* LaO6TaTi (#5): PBE average volume per atom 13.5 Å³/atom
* GeMn2O6Ru (#146): r2SCAN+U volumetric mass density 5.87 g/cm^3, energy above the lowest-energy combination of other phases 30 meV/atom
* TiNbRu2 (Fm-3m): PBE B_0 225 GPa
* NaO3Tc (#62): r2SCAN largest local moment 0.74 μB, magnetization 0.00 T, Fermi-level spin polarization magnitude 0.0 %, ferromagnetic stabilization energy relative to the lowest competing magnetic order -53 meV per magnetic atom